When the band of the umbrella of CH3 bonded to C (mixed with the wag of CH2 bonded to C and N; 2 modes per cell) at the reacting site after the step O-H* + SiMe3(NEt2) → O-SiMe2(NEt2)* + CH4 on OH-terminated amorphous SiO₂ (4.1 OH nm⁻²) (cell covering 1.5 square nanometres) is calculated with r2SCAN+rVV10 (remark: such values missed their lab check in r2SCAN+rVV10; one small patch, and a learned potential made the glass; the product may have lower forms), the harmonic wavenumber (intensity-weighted mean) is 1390 cm-1.